DFT results

formula  functional  shortest Mo–Si bond length between adsorbate and surface [Å]  shortest bond between an Mo atom of the adsorbate and an Mo atom of the surface [Å]  shortest F–Mo bond length between adsorbate and surface [Å]  longest Mo–F bond in the adsorbed species [Å]
MoF4 on the Mo/Si-terminated (110) surface of tetragonal MoSi2  rev-vdW-DF2  2.50  2.95  2.21  2.02